KNaCdSn (F-43m) / PET-MAD-S 1.6 (machine-learned potential) / lowest zone-center optical phonon frequency (negative if imaginary): 83.03 cm^-1
LiVSe$_{3}$ (lithium vanadium selenide) (Cm) / DFT-PBEsol / orientationally averaged effective hole mass (harmonic average): 1.156 m_0 / G$_{VRH}$: 5.36 GPa / modulus of elasticity (Hill average): 14.80 GPa / Hill-averaged Poisson ratio: 0.380 / longitudinal wave velocity of the polycrystalline aggregate: 2.603 km s⁻¹